DFT results

LAK on r2SCAN geometries predicts that an In atom (with a share of the trapped electrons; neighbours O at 2.11, 2.15, 2.29 and 2.42 Å; nearest metal Zn at 2.61 Å; 2.18 Å from the defect) at an O vacancy holding one H (charge -1; as H on metal; the missing O was bonded to 1 In, 1 Ga and 1 Zn; nearest metals Zn at 1.5 Å, Ga at 1.9 Å, In at 2.2 Å, Zn at 2.7 Å and In at 3.1 Å) in low-density a-InGaZnO4 (ρ = 5.24 g/cm³) (remark: such values missed their lab check, which had only other elements; a learned potential made the glass; metals trap two of the electrons, and in HSE06 such forms are almost never as stable as charge +1) has a C_Q(¹¹⁵In) of -403 MHz and a quadrupole asymmetry parameter η of 0.28.